Calculated properties

At the GGA-PBEsol level, In4AlN5 (#119) shows an elastic stiffness coefficient c44 of 87.81 GPa, a Poisson's ratio from the Hill-averaged bulk and shear moduli of 0.317, a theoretical Vickers hardness (Hv, empirical model) of 9.227 GPa, a polycrystalline longitudinal elastic wave velocity vl of 5.954 km s⁻¹, a transverse acoustic velocity vT in polycrystalline form of 3.080 km s⁻¹ and a Debye temperature from elastic constants of 422.5 K.
According to GGA-PBEsol, KScHf2O6 (#44) has a formation energy of -3.22 eV/atom.